Computed values

Within G0W0@ωB97X-D3(BJ)//ωB97X-D3(BJ), gaseous HfCl3(NEt2) (name: trichloro(diethylamido)hafnium) (remark: not checked against measurements) is found to have a vertical ionization energy from occupied level 13 (counted from the HOMO, degenerate levels as one) of 16.6 eV, a vertical ionization energy from occupied level 14 (counted from the HOMO, degenerate levels as one) of 17.0 eV, a vertical ionization energy from occupied level 15 (counted from the HOMO, degenerate levels as one) of 19.4 eV, a vertical ionization energy from occupied level 16 (counted from the HOMO, degenerate levels as one) of 21.5 eV, a vertical ionization energy from occupied level 17 (counted from the HOMO, degenerate levels as one) of 23.4 eV and a vertical ionization energy from occupied level 18 (counted from the HOMO, degenerate levels as one) of 24.4 eV.